Calculated properties

Q: What does DFT-PBEsol give for a neutral Zn vacancy (site 1 of 4) in ordered Mg<sub>0.2</sub>Zn<sub>0.8</sub>O (Cm) (30-atom cell, from the pure elements)?
A: The formation energy is 5.67 eV.

Q: What does revPBE give for a neutral Mg vacancy (site 2 of 4) in ordered MgS<sub>0.25</sub>Se<sub>0.75</sub> (R3m) (32-atom cell, from the pure elements) (remark: doubtful: it includes the strain energy of another functional's geometry)?
A: The formation energy is 4.62 eV.

Q: What does PET-OMat-S (machine-learned potential) give for a neutral N-on-Ga antisite in GaAlNP (P3m1) (36-atom cell, from the pure elements)?
A: The formation energy is 4.97 eV.

Task: estimate the DFT-PBE result for a neutral Nb vacancy in ZrNbO<sub>4</sub> (P-4m2) (24-atom cell, from the pure elements).
Answer: formation energy 2.30 eV

Q: What does r2SCAN+D3(BJ) give for a neutral Nb vacancy (3-fold site) in Nb<sub>3</sub>AlC<sub>2</sub> (P6<sub>3</sub>/mmc) (48-atom cell, from the pure elements)?
A: The formation energy is 4.15 eV.

Q: What does BLYP give for a neutral Ta self-interstitial in tantalum carbide (P6<sub>3</sub>/mmc) (32-atom cell, C-rich) (remark: doubtful: it includes the strain energy of another functional's geometry)?
A: The formation energy is 7.81 eV.

Task: estimate the DFT-PBEsol result for a neutral N vacancy (site 4 of 4) in α-silicon nitride (P31c) (28-atom cell, Si-rich).
Answer: formation energy 3.77 eV

Task: estimate the PET-MAD-S 1.6 (machine-learned potential) result for a neutral S self-interstitial in strontium disulfide (I4/mcm) (24-atom cell, S-rich).
Answer: formation energy 1.59 eV

Q: What does DFT (r2SCAN) give for a neutral Sn vacancy (next to 4 Si) in ordered Sn<sub>0.25</sub>Ge<sub>0.125</sub>Si<sub>0.625</sub> (Amm2) (32-atom cell, from the pure elements) (remark: doubtful: the cell, or its vacuum, may be too small for this result)?
A: The formation energy is 2.75 eV.

Q: What does DFT (r2SCAN) give for neutral interstitial H in mercury selenide (I-4m2) (under -0.75% of biaxial strain in the (001) plane, 32-atom cell, Se-rich) (remark: doubtful: it includes the strain energy of another functional's geometry)?
A: The formation energy is 1.13 eV.

Q: What does MACE-MPA-0 (machine-learned potential) give for a neutral La-on-Y antisite (site 3 of 3) in LaY3O6 (P3m1) (30-atom cell, from the pure elements)?
A: The formation energy is 0.20 eV.

Task: estimate the DFT-PBEsol result for neutral interstitial O in ZrSiC<sub>2</sub> (R3m) (64-atom cell, from the pure elements).
Answer: formation energy -2.60 eV